Computed values

PBEsol run on Si: silicon with 2 Pt and 2 H added, structure 5f05d8 finished: energy from the start = -1.09 eV